DFT results

SnCu2Na2Te4 [No. 12] by PBEsol → ΔE_f -0.4 eV/atom
Cd2PbSeTe2 [No. 8], +1.5% uniaxial deformation along [010] by HSEsol → computed smallest direct gap 2.023 eV
NiCo5 [No. 123] by PET-OMat-S (machine-learned potential) → Voigt–Reuss–Hill shear modulus 96.54 GPa, modulus of elasticity (Hill average) 243.3 GPa, elastic stiffness c11 333.1 GPa, elastic stiffness c12 45.59 GPa, elastic stiffness c13 130.7 GPa, elastic stiffness c33 242.9 GPa
TaAlPb2O6 [No. 123] by MACE-MPA-0 (machine-learned potential) → lowest zone-center optical phonon frequency (negative if imaginary) -44.09 cm⁻¹
Ni5Ir [No. 65], -1.5% biaxial strain parallel to (010) by r2SCAN+rVV10 → magnetic moment per atom 0.8 μ_B/atom
Mg3PbSe4 [Pmmm] by PBEsol → bulk modulus K 61 GPa
ordered GaP0.75As0.25 [No. 215] by PBEsol+D3(BJ) → mean atomic volume 21 A^3/atom
Pd3PtGe2Si2 [No. 38] by PBEsol (remark: without LO-TO splitting) → highest phonon wavenumber at q = 0 (without LO–TO splitting) 328 cm⁻¹
ScZn2LiSe4 [No. 121], at 0.5 gigapascals by r²SCAN (remark: without LO-TO splitting) → highest phonon wavenumber at q = 0 (without LO–TO splitting) 358 cm⁻¹
Ga2BeTe3Se [No. 1] by PBEsol → ΔE_f -0.4 eV/atom
GaNiIrBa [No. 160] by MACE-MPA-0 (machine-learned potential) → Voigt–Reuss–Hill shear modulus 17.14 GPa, modulus of elasticity (Hill average) 47.70 GPa, elastic stiffness c11 154.6 GPa, elastic stiffness c12 92.04 GPa, elastic stiffness c13 23.01 GPa, elastic stiffness c33 108.8 GPa
CoAgP [No. 129] by r²SCAN → near-Fermi-level density of states (DOS, window half-width ≈ 0.2 eV) 0.500 states/eV per atom, degree of spin polarisation around E_F 50.67 %, maximum local spin moment 0.625 μB